one Pt solute atom at a top-plane substitutional site of the Ir(211) stepped surface by BEEF-vdW on rescaled rev-vdW-DF2 geometries (remark: the same calculation in rev-vdW-DF2 missed its lab check on pure metals) => substitution energy (Pt taken from solid Pt, Ir returned to solid Ir) -0.59 eV, segregation energy (from the like site 4.6 Å deep, negative if this site is favored) -0.88 eV
Pt_Ti defect 4.0 Å beneath the Al-terminated (110) surface of Al3Ti by rev-vdW-DF2 (remark: this method missed its lab check on pure metals) => substitution energy (Pt taken from solid Pt, Ti returned to solid Ti) -0.36 eV
W in place of one N atom 0.8 Å below the N-terminated ε-TaN(10-11) surface, W relaxes off the site by RPBE on rescaled rev-vdW-DF2 geometries (remark: the same calculation in rev-vdW-DF2 missed its lab check on pure metals) => substitution energy (W taken from solid W, N returned to gaseous NH3 minus 3/2 H2) 2.97 eV
substitutional Ti at a site 4.3 Å below the Rh(111) surface by BEEF-vdW on rescaled rev-vdW-DF2 geometries (remark: the same calculation in rev-vdW-DF2 missed its lab check on pure metals) => substitution energy (Ti taken from solid Ti, Rh returned to solid Rh) -2.35 eV
Al-terminated θ-CuAl2(001) surface with one Al atom at 4.7 Å depth replaced by Pt by RPBE on rescaled rev-vdW-DF2 geometries (remark: the same calculation in rev-vdW-DF2 missed its lab check on pure metals) => substitution energy (Pt taken from solid Pt, Al returned to solid Al) -1.03 eV
Ni substituting for one Si atom at a depth of 4.4 Å in Si-terminated C54 TiSi2(111), axes a < b < c by BEEF-vdW on rescaled rev-vdW-DF2 geometries (remark: the same calculation in rev-vdW-DF2 missed its lab check on pure metals; the clean surface is partly reconstructed) => substitution energy (Ni taken from ferromagnetic solid Ni, Si returned to solid Si) 0.68 eV
P in place of one Ru atom 2.1 Å below the Ru(0001) surface by RPBE on rescaled rev-vdW-DF2 geometries (remark: the same calculation in rev-vdW-DF2 missed its lab check on pure metals) => substitution energy (P taken from gaseous PH3 minus 3/2 H2, Ru returned to solid Ru) 0.44 eV, segregation energy (from the like site 4.2 Å deep, negative if this site is favored) -0.29 eV
one aluminum atom incorporated on the nickel sublattice of NiSi at 0.3 Å below the Ni/Si-terminated (111) face, axes b < a < c by r2SCAN+rVV10 on rescaled rev-vdW-DF2 geometries (remark: the same calculation in rev-vdW-DF2 missed its lab check on pure metals) => substitution energy (Al taken from solid Al, Ni returned to ferromagnetic solid Ni) 0.79 eV, segregation energy (from the like site 4.0 Å deep, negative if this site is favored) -1.23 eV
C_Pt defect 1.0 Å beneath the Si-terminated (011) surface of PtSi, axes b < a < c, C relaxes off the site by rev-vdW-DF2 (remark: this method missed its lab check on pure metals) => substitution energy (C taken from gaseous CH4 minus 2 H2, Pt returned to solid Pt) 3.91 eV, segregation energy (from the like site 4.0 Å deep, negative if this site is favored) 0.07 eV
Si-terminated MnP-type RhSi(011) with In substituted for one Rh atom 0.8 Å below the surface, axes b < a < c, In relaxes off the site by rev-vdW-DF2 (remark: this method missed its lab check on pure metals) => substitution energy (In taken from gaseous InH3 minus 3/2 H2, Rh returned to solid Rh) -0.72 eV
carbon incorporated at one Si lattice site 3.2 Å beneath the Mo3Si(110) surface (Si-terminated), C relaxes off the site by RPBE on rescaled rev-vdW-DF2 geometries (remark: the same calculation in rev-vdW-DF2 missed its lab check on pure metals) => substitution energy (C taken from gaseous CH4 minus 2 H2, Si returned to solid Si) 5.16 eV
Si in place of one Mo atom 2.5 Å below the Mo(111) surface by BEEF-vdW on rescaled rev-vdW-DF2 geometries (remark: the same calculation in rev-vdW-DF2 missed its lab check on pure metals; run without spin, though it may be magnetic) => substitution energy (Si taken from solid Si, Mo returned to solid Mo) -0.07 eV, segregation energy (from the like site 5.2 Å deep, negative if this site is favored) 0.04 eV